Computed values

compound, symmetry, system, functional, binding energy for single-Li insertion [eV], voltage for inserting one lithium atom [V], effective volume of one added lithium atom [Å³], net spin moment change of the simulation cell after inserting one lithium atom [μB]
rhombohedral LiInSe₂, "R-3m, rhombohedral", point defect Liᵢ, r²SCAN, 0.59, 0.59, 20.2, 0.00